First-principles data

- Zr₂ScMgN (P4/mmm, No. 123): PET-MAD-S 1.6 (machine-learned potential) bulk modulus 122 GPa
- KLiTe (P-6m2): optPBE-vdW bulk modulus 19 GPa
- RhVGe (F4̄3m, No. 216): GGA-PBEsol bulk modulus 188 GPa
- AgYCaS₃ (C2/m, No. 12): GGA-PBEsol bulk modulus 68 GPa
- ZnBeGe₂N₄ (I4̄, No. 82): PET-MAD-S 1.6+D3(BJ) (machine-learned potential) bulk modulus 194 GPa
- Mo₃MnS₈ (R3̄m, No. 166): rVV10 bulk modulus 42 GPa
- MgGeP₂O₈ (C2/m, No. 12): SevenNet-0 (machine-learned potential) bulk modulus 84 GPa
- ordered SrCaSi₀.₅Ge₀.₅O₄ (C2, No. 5): rigid-ion Morse (force field) bulk modulus 81 GPa